| Compound | Space group | Functional | Result |
|---|---|---|---|
| RuLiRbF6 | #149 | r²SCAN + spin-orbit coupling | magnetocrystalline anisotropy constant -7.90 MJ/m³; E_MCA -7.3 meV per magnetic atom; spin contribution to the magnetization 0.16 T |
| Pd3Se2 | #15 | r²SCAN | real relative permittivity (n² − k²) at 633 nm -5.0; Im(ε) at 633 nm 17 |
| Sc2YTe | #63 | r²SCAN+rVV10 | volume scaling exponent of the magnetic moment -0.69; B 67.8 GPa |
| LaNpBr6 | P-6 | r²SCAN+U | minimum neptunium–bromine bond distance d_min 3.07 Å; minimum lanthanum–bromine bond distance d_min 3.10 Å |
| Mg7Y | #139 | r²SCAN | interband part of Im ε(ω) at a photon energy of 0.5 eV 91; interband part of Im ε(ω) at a photon energy of 0.75 eV 49; interband part of Im ε(ω) at a photon energy of 1 eV 29; interband part of Im ε(ω) at a photon energy of 1.25 eV 35; interband part of Im ε(ω) at a photon energy of 1.5 eV 41; interband part of Im ε(ω) at a photon energy of 2 eV 19 |
| Sb3SeCl7 | #8 | r²SCAN+rVV10 | energy above hull (E_hull) 61 meV atom⁻¹; cohesive energy 2.76 eV per atom; density 3.37 g/cm³; formation enthalpy with spin-orbit coupling -0.909 eV per atom |
| CaTlPS4 | #11 | r²SCAN+rVV10 | energy above hull (E_hull) 0.0 meV atom⁻¹; cohesive energy 3.97 eV per atom; density 3.95 g/cm³; formation enthalpy with spin-orbit coupling -1.032 eV per atom |
| Pa2BrCl8 | C2/m | r²SCAN+rVV10 | magnetic polarization J 0.031 T |
| MgLi2SiS4 | #31 | r²SCAN | average electron effective mass 0.65 mₑ |
| MoCr2MnAl2 | P4mm | r²SCAN | per-atom electron population of the occupied Mo(4d) states 5.5; mean energy of the filled molybdenum 4d states measured from the Fermi level -2.45 eV; per-atom electron population of the occupied Cr(3d) states 5.1; mean energy of the filled chromium 3d states measured from the Fermi level -2.47 eV; per-atom electron population of the occupied Mn(3d) states 5.8; mean energy of the filled manganese 3d states measured from the Fermi level -2.49 eV |
| trimanganese silicide | #25 | r²SCAN | resistivity × MFP, worst axis 24.8 ×10⁻¹⁶ Ω m² |
| AuRh2Zr3 | #123 | r²SCAN | Fermi-level density of states g(EF) in the presence of SOC 0.88 per eV per atom |